Q: What does DFT-PBE give for the point defect Mo_Zr in rhombohedral HfZrN₂ (R3̄m, no. 166) (on 1 of 7 sublattice sites)?
A: The density of electronic states g(E) within roughly 0.4 eV on either side of the Fermi level is 0.329 states/eV per atom.

Task: estimate the DFT (LDA) result for TiSi (Cmmm).
Answer: density of electronic states g(E) within roughly 0.4 eV on either side of the Fermi level 0.620 states/eV per atom

Task: estimate the DFT-PBE result for a neutral Ba vacancy in BaAl4 (I4/mmm) (25-atom cell).
Answer: density of electronic states g(E) within roughly 0.4 eV on either side of the Fermi level 0.314 states/eV per atom

Q: What does DFT (LDA) give for a neutral H interstitial in InAlNSb (P3m1) (36-atom cell)?
A: The density of electronic states g(E) within roughly 0.4 eV on either side of the Fermi level is 0.255 states/eV per atom.

Task: estimate the DFT-PBE result for the point defect Mo_Fe (site 1 of 2) in monoclinic Fe₂CoNiB₄ (Pm, no. 6) (on 1 of 8 sublattice sites).
Answer: density of electronic states g(E) within roughly 0.4 eV on either side of the Fermi level 0.579 states/eV per atom, DOS spin polarization near EF -17.72 %, total spin moment ms of the cell 3.717 μ_B and highest spin magnetic moment among all atomic sites 1.112 μ_B

Task: estimate the DFT-PBE result for an atomically thin sheet of TaSn₂S₅Te.
Answer: density of electronic states g(E) within roughly 0.4 eV on either side of the Fermi level 0.229 states/eV per atom

Q: What does DFT (LDA) give for P substituting for S in 3R-Ta2CS2 (R-3m) (1 in 14)?
A: The density of electronic states g(E) within roughly 0.4 eV on either side of the Fermi level is 0.250 states/eV per atom.

Task: estimate the r2SCAN+rVV10 result for Cu substituting for Pd in PdNiAuAg (Cm) (25% Cu) (remark: doubtful).
Answer: density of electronic states g(E) within roughly 0.4 eV on either side of the Fermi level 0.627 states/eV per atom and DOS spin polarization near EF -51.89 %